Simulation summary

Task: estimate the r2SCAN meta-GGA result for a La2Pt3GaSi4(101) slab (Ibam, orthorhombic) (remark: on (101), S next to Ga and La, H to La and Pt).
Answer: final-state energy for H2S dissociation onto adjacent sites (r2SCAN) -1.44 eV

Q: What does r2SCAN meta-GGA give for a Mn3Pd7(510) slab (C2/m, monoclinic) (remark: on (510), S next to Mn and Pd, H to Pd)?
A: The final-state energy for H2S dissociation onto adjacent sites (r2SCAN) is -1.76 eV.

Q: What does r2SCAN meta-GGA give for the (112) surface of FePd6Au (P4/mmm) (remark: on (112), S next to Fe and Pd, H to Au and Pd)?
A: The final-state energy for H2S dissociation onto adjacent sites (r2SCAN) is -1.62 eV.

Q: What does r2SCAN meta-GGA give for a PrPdIn5(112) slab (P4/mmm, tetragonal) (remark: on (112), next to In and Pr)?
A: The final-state energy for H2S dissociation onto adjacent sites (r2SCAN) is -0.89 eV.

Task: estimate the r2SCAN meta-GGA result for a SrPd2Ga3(11-21) slab (P6/mmm, hexagonal) (remark: on (11−21), S next to Ga and Sr, H to Ga and Pd).
Answer: final-state energy for H2S dissociation onto adjacent sites (r2SCAN) -1.11 eV

Task: estimate the r2SCAN meta-GGA result for the (31-1) surface of Pd6Au3Ga (P21/m) (remark: on (31−1), S next to Pd, H to Au and Pd).
Answer: final-state energy for H2S dissociation onto adjacent sites (r2SCAN) -1.52 eV

Q: What does r2SCAN meta-GGA give for a Ca3CePt4(001) slab (Pm, monoclinic) (remark: on the Ca side of (001), S next to Ca and Pt, H to Pt)?
A: The final-state energy for H2S dissociation onto adjacent sites (r2SCAN) is -1.96 eV.

Q: What does r2SCAN meta-GGA give for a Hf2Pd3Zn(110) slab (P4mm, tetragonal) (remark: on (110), next to Hf and Pd)?
A: The final-state energy for H2S dissociation onto adjacent sites (r2SCAN) is -2.07 eV.

Q: What does r2SCAN meta-GGA give for a L12 YPd3(111) slab (remark: on (111), S next to Pd and Y, H to Pd)?
A: The final-state energy for H2S dissociation onto adjacent sites (r2SCAN) is -1.80 eV.

Task: estimate the r2SCAN meta-GGA result for a Co3Ni5(012) slab (P2/m, monoclinic) (remark: on (012), next to Co and Ni).
Answer: final-state energy for H2S dissociation onto adjacent sites (r2SCAN) -2.66 eV

Q: What does r2SCAN meta-GGA give for a ScPd5Ge(001) slab (P4/mmm, tetragonal) (remark: on (001), S next to Ge, H to Pd)?
A: The final-state energy for H2S dissociation onto adjacent sites (r2SCAN) is -0.98 eV.

Q: What does r2SCAN meta-GGA give for a La2Pd3Sn5(101) slab (Ibam, orthorhombic) (remark: on (101), S next to La and Sn, H to La and Pd)?
A: The final-state energy for H2S dissociation onto adjacent sites (r2SCAN) is -0.89 eV.

Q: What does r2SCAN meta-GGA give for a TmPdGa5(112) slab (P4/mmm, tetragonal) (remark: on (112), nearest to Ga)?
A: The final-state energy for H2S dissociation onto adjacent sites (r2SCAN) is -1.19 eV.

Q: What does r2SCAN meta-GGA give for a La3Pd2Cu9(123) slab (Immm, orthorhombic) (remark: on (123), S next to Cu and La, H to Cu, La and Pd)?
A: The final-state energy for H2S dissociation onto adjacent sites (r2SCAN) is -1.80 eV.

Q: What does r2SCAN meta-GGA give for a TmNiGa4(010) slab (Cmcm, orthorhombic) (remark: on (010), S next to Tm, H to Ga and Tm)?
A: The final-state energy for H2S dissociation onto adjacent sites (r2SCAN) is -1.54 eV.

Task: estimate the r2SCAN meta-GGA result for the (0001) surface of SrNi3B (P6/mmm) (remark: on (0001), S next to Ni and Sr, H to Ni).
Answer: final-state energy for H2S dissociation onto adjacent sites (r2SCAN) -2.46 eV